According to r2SCAN+rVV10, F-43m ZnTe(100) with a Fm-3m NdSe(100) overlayer (remark: this method failed a lab check: work of separation) has an ideal work of separation (W_sep) of 0.961 J m-2. According to r2SCAN+rVV10 with HSE06 band edges, Pm-3m PdCu3(110) on R-3m RbYS2(10-14) (remark: this method failed a lab check: a barrier's change between two metals on one substrate) has a Schottky barrier height for electrons of 0.793 eV and a Schottky barrier height for holes of 2.43 eV. At the r2SCAN+rVV10 level, P-4m2 InGaSb2(100) [zincblende (110)] with a Cmcm ZrGe2(010) overlayer (remark: this method failed a lab check: work of separation) shows an ideal work of separation (W_sep) of 1.36 J m-2. According to r2SCAN+rVV10 with HSE06 band edges, a Fd-3m Si(100)/F-43m AlAs(110) stack has a VBO (Si − AlAs) of 0.572 eV and a CBO (Si − AlAs) of -0.292 eV.